First-principles data

Compound	Space group	Case	Theory	Result
GaLa<sub>3</sub>MnSe<sub>7</sub>	P6<sub>3</sub>	at T = 600 K	r²SCAN+rVV10	a-axis lattice thermal conductivity 0.62 W m-1 K-1; lattice thermal conductivity along the b axis 0.62 W m-1 K-1; lattice thermal conductivity along the c axis 0.89 W m-1 K-1
painite (Al<sub>9</sub>BCaO<sub>18</sub>Zr)	-	at T = 600 K	r2SCAN	lattice thermal conductivity (k<sub>L</sub>) 3.9 W m-1 K-1; lattice thermal conductivity κ<sub>pure</sub> of isotopically pure material 3.9 W m-1 K-1; lattice thermal conductivity at a crystallite size of 100 nm 3.5 W m-1 K-1; lattice thermal diffusivity 0.99 mm²/s; isochoric volumetric heat capacity 3.91 MJ/(m³ K); anharmonic linewidth/frequency (heat-capacity-weighted, %) 2.8
CoCrLa<sub>2</sub>O<sub>6</sub>	P2<sub>1</sub>/c	at T = 600 K	r²SCAN+U	lattice thermal conductivity (k<sub>L</sub>) 2.9 W m-1 K-1; lattice thermal conductivity κ<sub>pure</sub> of isotopically pure material 2.9 W m-1 K-1; lattice thermal conductivity at a crystallite size of 100 nm 2.4 W m-1 K-1; lattice thermal diffusivity 0.84 mm²/s; isochoric volumetric heat capacity 3.38 MJ/(m³ K); anharmonic linewidth/frequency (heat-capacity-weighted, %) 4.7
BaZnBe2(BO3)2F2	P-3	at 600 K	r2SCAN	a-axis lattice thermal conductivity 3.6 W m-1 K-1; lattice thermal conductivity along the b axis 3.6 W m-1 K-1; lattice thermal conductivity along the c axis 1.4 W m-1 K-1
matlockite-type calcium chlorofluoride	-	at T = 600 K	r2SCAN	lattice thermal conductivity (k<sub>L</sub>) 1.9 W m-1 K-1; lattice thermal conductivity κ<sub>pure</sub> of isotopically pure material 1.9 W m-1 K-1; lattice thermal conductivity at a crystallite size of 100 nm 1.8 W m-1 K-1; lattice thermal diffusivity 0.79 mm²/s; isochoric volumetric heat capacity 2.36 MJ/(m³ K); anharmonic linewidth/frequency (heat-capacity-weighted, %) 6.5
BaMnNd<sub>2</sub>S<sub>5</sub>	I4/mcm	at T = 300 K	r2SCAN	a-axis lattice thermal conductivity 1.3 W m-1 K-1; lattice thermal conductivity along the b axis 1.3 W m-1 K-1; lattice thermal conductivity along the c axis 1.2 W m-1 K-1
ordered Ca<sub>2</sub>Ge<sub>0.5</sub>Si<sub>0.5</sub>	R-3m	at T = 600 K	r2SCAN	a-axis lattice thermal conductivity 2.6 W m-1 K-1; lattice thermal conductivity along the b axis 2.6 W m-1 K-1; lattice thermal conductivity along the c axis 2.7 W m-1 K-1
ZnBeSe2	P-4m2	at 300 K	r2SCAN	lattice thermal conductivity (k<sub>L</sub>) 22 W m-1 K-1; lattice thermal conductivity κ<sub>pure</sub> of isotopically pure material 25 W m-1 K-1; lattice thermal conductivity at a crystallite size of 100 nm 11 W m-1 K-1; lattice thermal diffusivity 12 mm²/s; isochoric volumetric heat capacity 1.84 MJ/(m³ K); anharmonic linewidth/frequency (heat-capacity-weighted, %) 0.58
MnNi<sub>2</sub>O<sub>6</sub>Sn	R3	at T = 600 K	r²SCAN+U	lattice thermal conductivity (k<sub>L</sub>) 7.3 W m-1 K-1; lattice thermal conductivity κ<sub>pure</sub> of isotopically pure material 7.4 W m-1 K-1; lattice thermal conductivity at a crystallite size of 100 nm 4.7 W m-1 K-1; lattice thermal diffusivity 2.0 mm²/s; isochoric volumetric heat capacity 3.75 MJ/(m³ K); anharmonic linewidth/frequency (heat-capacity-weighted, %) 2.5
Sr2MnO3F	P4/nmm	at 300 K	r²SCAN+U	lattice thermal conductivity (k<sub>L</sub>) 3.0 W m-1 K-1; lattice thermal conductivity κ<sub>pure</sub> of isotopically pure material 3.0 W m-1 K-1; lattice thermal conductivity at a crystallite size of 100 nm 2.5 W m-1 K-1; lattice thermal diffusivity 1.2 mm²/s; isochoric volumetric heat capacity 2.54 MJ/(m³ K); anharmonic linewidth/frequency (heat-capacity-weighted, %) 5.2
Ag2CdO4	I41/amd	at 300 K	r2SCAN	a-axis lattice thermal conductivity 18 W m-1 K-1; lattice thermal conductivity along the b axis 18 W m-1 K-1; lattice thermal conductivity along the c axis 2.5 W m-1 K-1
SrLaCrO4	I4mm, no. 107	for T = 300 K	r²SCAN+U	a-axis lattice thermal conductivity 6.0 W m-1 K-1; lattice thermal conductivity along the b axis 6.0 W m-1 K-1; lattice thermal conductivity along the c axis 5.9 W m-1 K-1